Computed values

Compound, Symmetry, Case, Method, Remark, Result
3R-LiTiS2, R-3m, "neutral Ti vacancy, 52-atom cell, from the pure elements", SevenNet-0 (machine-learned potential), -, E_f 2.98 eV
Sr2Pd4Ga3Al, P-4m2, "neutral Sr vacancy (V(Sr)), 40-atom supercell", r²SCAN, -, electronic density of states near the Fermi level (within about 0.4 eV) 0.478 states/eV per atom
Mg2RhAl3, P63/mmc, "neutral Al on the Rh site (Al(Rh)), 36-atom supercell", DFT-LDA, -, electronic density of states near the Fermi level (within about 0.4 eV) 0.342 states/eV per atom
YLuHf4C3N3, P2/m, -, HSE, doubtful: it includes the strain energy of another functional's geometry, alloy formation enthalpy from the P2/m parent compounds Y2Hf4C3N3 and Lu2Hf4C3N3 8.295 meV/atom
double perovskite La2FeCoO6, R-3, "(11-20) surface, film thickness 5.4 Å", r²SCAN+rVV10, -, magnetic moment 0.70 μB per atom
Pb4SnSSe4, R3m, "(11-20) surface, film thickness 8.5 Å", HSE, -, mean distance to the closest neighbouring atom 2.788 Å; height difference between the highest and lowest nuclei in the film 6.740 Å; minimum interatomic distance 2.631 Å
RbSO2H, C2/m, -, vdW-DF-cx, -, theoretical widest band gap in the vicinity of the Fermi level 3.429 eV; theoretical energy of the lowest unoccupied state relative to the highest occupied state 3.429 eV
CsClF2, C2/m, -, r²SCAN, doubtful, hole effective mass (harmonic mean over directions) 6.341 m₀
YAl3C3, P63/mmc, "Ge incorporated on the Al sublattice (Ge(Al)) (3-fold site), 1 out of 24", PET-OMAD-S (machine-learned potential), -, energy of substitution 1.59 eV
ScIn2AlGaN5, Cm, -, r²SCAN+SOC, -, E_form -0.81 eV/atom
ZrTa2C, Cmmm, "(100) surface, film thickness 4.8 Å", r²SCAN+rVV10, -, workfunction 4.43 eV
TiNi7, Fm-3m, -, r²SCAN, -, electronic density of states near the Fermi level (within about 0.4 eV) 0.951 states/eV per atom; spin polarization around the Fermi energy -64.29 %; highest spin moment of any atom 0.975 μB
FePdAl2, P4/mmm, "Zn incorporated on the Al sublattice (Zn(Al)), 1 out of 16", r²SCAN, -, lattice parameter a 2.936 Å; lattice parameter c 5.897 Å; average of the 9 shortest interatomic distances from the doping site 2.572 Å; relative change in volume per atom 0.049 %
Ba2Ag2S2Se, C2/m, "(001) surface, film thickness 17.8 Å", HSE, -, theoretical electronic band gap 2.07 eV
Ga2AlB5N8, R3m, -, r²SCAN, -, E_form -0.80 eV/atom
MgHgZn4S6, P3m1, "neutral Mg on the Zn site (Mg(Zn)) (site 4 of 4), 36-atom supercell", r²SCAN, -, theoretical widest band gap in the vicinity of the Fermi level 1.502 eV; theoretical energy of the lowest unoccupied state relative to the highest occupied state 1.502 eV
Fe2Pd5, C2/c, "(001) surface, film thickness 3.5 Å", GGA-PBEsol, -, surface energy γ 2.03 J m-2
CdHg4SeTe4, Imm2, -, PET-OMAD-S+D3(BJ) (machine-learned potential), -, V/N 32.1 Å³ per atom
Pb3CdTe4, Cmmm, -, GGA-PBEsol, -, bulk modulus B0 47 GPa
cubic calcium metasilicate perovskite, Pm-3m, "Co incorporated on the Ca sublattice (Co(Ca)), 25% Co doping", GGA-PBEsol, -, net spin magnetisation per cell 3 μB
Ti2Ge, I4/mcm, "(101) surface, 15.6 Å film", DFT-LDA, -, workfunction 3.72 eV
tritin tetroxide, P21/c, "Ta incorporated on the Sn sublattice (Ta(Sn)) (3-fold site), 1 out of 12", r²SCAN+rVV10, "doubtful: differences from other cells or methods may come from unequal k-meshes, smearings or other settings", highest spin moment of any atom 0.226 μB
cubic barium zirconate, -, "Ti incorporated on the Zr sublattice (Ti(Zr)), 1 out of 8", r²SCAN, -, lattice parameter a 4.181 Å; average of the 6 shortest interatomic distances from the doping site 2.020 Å; relative change in volume per atom -1.773 %
Pd3Se4, C2/m, -, SCAN, -, theoretical electronic band gap 0.00 eV